DFT results

wurtzite magnesium selenide (space group P63mc, No. 186) (-2.25% uniaxial strain along [11-20]) was studied in r2SCAN meta-GGA, where its mean electron mass equals 0.22 electron masses.

Within r2SCAN meta-GGA, V2MgO5 (space group Cmcm, No. 63) (+2.4% uniaxial strain along [001]) (remark: doubtful) is found to have a mean electron mass of 2.55 electron masses.